{"compound": "monoclinic YLa5Sb6", "space_group": "C2/m", "method": "PET-OMAD-S (machine-learned potential)", "bulk modulus B_0 [GPa]": 51}
{"compound": "orthorhombic Co3RuMn4", "space_group": "Pmmm", "system": "Zn dopant on a Co site (site 1 of 2), substitution level 1/12", "method": "r2SCAN", "D(E) averaged from about 0.4 eV below to about 0.4 eV above E_F [states/eV per atom]": 0.758, "spin polarization ratio near the Fermi energy [%]": 51.82, "total magnetization of the cell [μ_B]": 63.86, "maximum local spin moment [μ_B]": 3.330}
{"compound": "orthorhombic AlGa3P4", "space_group": "C2221", "system": "Zn dopant on a Ga site (site 1 of 2), substitution level 1/12", "method": "PBEsol", "remark": "doubtful", "energy of substitution [eV]": 0.92}
{"compound": "trigonal Sr2TeBr2", "space_group": "P-3m1", "system": "neutral Br vacancy, 30-atom supercell", "method": "r2SCAN+D3(BJ)", "total magnetization of the cell [μ_B]": 1, "maximum local spin moment [μ_B]": 0.038}
{"compound": "stannite CdCu2GeTe4", "system": "In dopant on a Cd site, substitution level 1/5", "method": "PBEsol", "calculated occupied-unoccupied gap [eV]": 0.000}
{"compound": "PbSe2", "space_group": "I4/mcm", "system": "Na substituting for Pb, 1 in 8", "method": "SevenNet-l3i5 (machine-learned potential)", "energy of substitution [eV]": -0.96}
{"compound": "orthorhombic Sc2O2ClBr", "space_group": "Pmm2", "system": "nanosheet, 3-layer stack", "method": "r2SCAN+D3(BJ)", "cleavage energy E_cl [J/m²]": 0.24}
{"compound": "tetragonal Co2CsS2", "space_group": "I4/mmm", "method": "BLYP", "net magnetization [μ_B/atom]": 0.76}
{"compound": "cubic BiCu4Mg", "space_group": "F-43m", "system": "Pt dopant on a Cu site, substitution level 1/16", "method": "HSE06", "energy of substitution [eV]": -1.10}
{"compound": "monoclinic barium orthotitanate", "space_group": "P21/c", "system": "Na dopant on a Ba site (6-fold site), substitution level 1/8", "method": "HISS", "calculated width of the largest electronic gap close to E_F [eV]": 3.111, "calculated occupied-unoccupied gap [eV]": 3.079, "total magnetization of the cell [μ_B]": 1, "maximum local spin moment [μ_B]": 0.793}
{"compound": "YScIrZn", "space_group": "F-43m", "system": "(110) surface, 4.7 Å film", "method": "vdW-DF3-opt1", "work function [eV]": 3.26}
{"compound": "hexagonal Al5Si", "space_group": "P-62m", "system": "(10-10) surface plane, 16.9 Å thick", "method": "HSE06", "D(E) averaged from about 0.2 eV below to about 0.2 eV above E_F [states/eV per atom]": 0.366}
{"compound": "tetragonal Pd9Cr2Sb", "space_group": "P4/mmm", "system": "neutral Sb on the Pd site (site 1 of 4), 24-atom supercell", "method": "r2SCAN", "average outward breathing displacement of the defect's nearest neighbours [Å]": 0.004, "maximum change in position of a host atom [Å]": 0.021}
{"compound": "Mg2TeCl2", "space_group": "R-3m", "method": "LDA", "calculated width of the largest electronic gap close to E_F [eV]": 1.181, "calculated occupied-unoccupied gap [eV]": 1.181}
{"compound": "orthorhombic silicon diarsenide", "system": "Al dopant on a Si site (site 1 of 2), substitution level 1/16", "method": "r2SCAN+D3(BJ)", "unit-cell edge length a [Å]": 9.968, "cell length b [Å]": 14.93, "unit-cell edge length c [Å]": 3.673, "mean dopant–neighbour distance over the 4 closest atoms [Å]": 2.444, "atomic volume change ΔΩ/Ω_0 [%]": -1.193}
{"compound": "TaWReS6", "system": "As substituting for S (next to 1 Re and 2 W) in a sheet, 1 in 30", "method": "r2SCAN+rVV10", "energy of substitution [eV]": 2.10}
{"compound": "cubic Ga12PdY4", "space_group": "Im-3m", "system": "Sc dopant on an Y site, 12.5% Sc doping", "method": "PBEsol", "remark": "doubtful", "D(E) averaged from about 0.4 eV below to about 0.4 eV above E_F [states/eV per atom]": 0.252}
{"compound": "Pt7Al", "space_group": "Fm-3m", "system": "neutral Pt vacancy (next to 2 Al and 10 Pt), 32-atom cell", "method": "vdW-DF-cx", "D(E) averaged from about 0.4 eV below to about 0.4 eV above E_F [states/eV per atom]": 0.983}
{"compound": "monoclinic SnPbSSe", "space_group": "Cm", "system": "As dopant on a S site (site 1 of 2), substitution level 1/9", "method": "r2SCAN", "remark": "doubtful", "energy of substitution [eV]": 1.16}
{"compound": "rhombohedral Cr2Ti2C3N", "space_group": "R-3m", "system": "(11-20) surface plane, 5.9 Å thick", "method": "r2SCAN+rVV10", "work function [eV]": 4.08}
{"compound": "tetragonal Pb2SeTe", "space_group": "P4/nmm", "system": "neutral Te vacancy, 32-atom supercell", "method": "LDA", "total magnetization of the cell [μ_B]": 0.000, "maximum local spin moment [μ_B]": 0.000}
{"compound": "Pb4S3Se", "space_group": "P-1", "system": "As substituting for Se, 1 in 4", "method": "vdW-DF2", "remark": "doubtful", "total magnetization of the cell [μ_B]": 0.168, "maximum local spin moment [μ_B]": 0.032}
{"compound": "orthorhombic Zn2HgS3", "space_group": "Pmm2", "system": "neutral S vacancy (site 3 of 4), 48-atom supercell", "method": "M06-SX", "calculated width of the largest electronic gap close to E_F [eV]": 2.699, "calculated occupied-unoccupied gap [eV]": 2.699}
{"compound": "trigonal VNb3N4", "space_group": "P3m1", "system": "(11-20) surface plane, 6.2 Å thick", "method": "PBEsol", "remark": "doubtful: the gap is so narrow that the bands may be crossed or inverted", "calculated E_g [eV]": 0.09}
{"compound": "rhombohedral WTaS4", "space_group": "R3m", "system": "P dopant on a S site (site 4 of 4), substitution level 1/16", "method": "mBEEF", "D(E) averaged from about 0.4 eV below to about 0.4 eV above E_F [states/eV per atom]": 0.321}
{"compound": "triclinic bismuth triselenide", "space_group": "P-1", "system": "neutral Se vacancy (4-fold site), Bi-rich limit, 30-atom supercell", "method": "r2SCAN", "E_form [eV]": 1.14}
{"compound": "tetragonal Zr4ScN5", "space_group": "I4/m", "system": "(110) surface plane, 10.1 Å thick", "method": "HSE06", "remark": "doubtful: it includes the strain energy of another functional's geometry", "γ_surf [J/m²]": 2.37}
{"compound": "trigonal Al3CuLa3Si2", "space_group": "P31m", "system": "Ga dopant on a Si site, substitution level 1/6", "method": "PBEsol", "D(E) averaged from about 0.4 eV below to about 0.4 eV above E_F [states/eV per atom]": 0.504}
{"compound": "Mn2PtNi9", "space_group": "Cmmm", "method": "optB86b-vdW", "D(E) averaged from about 0.4 eV below to about 0.4 eV above E_F [states/eV per atom]": 1.353, "spin polarization ratio near the Fermi energy [%]": -11.56, "maximum local spin moment [μ_B]": 3.123}
{"compound": "trigonal InGeGaTe3", "space_group": "P3m1", "system": "Zn dopant on a Ga site, substitution level 1/4", "method": "HSE06", "D(E) averaged from about 0.4 eV below to about 0.4 eV above E_F [states/eV per atom]": 0.304}
{"compound": "CsCaMnCl6", "space_group": "C2", "system": "(100) surface, 3.5 Å film", "method": "r2SCAN+rVV10", "net magnetization [μ_B/atom]": 0.44}
{"compound": "orthorhombic AgCs2Cl3", "space_group": "Pnma", "system": "neutral H interstitial defect, supercell size: 48 atoms, reference: pure elements", "method": "HSE06", "E_form [eV]": 1.75}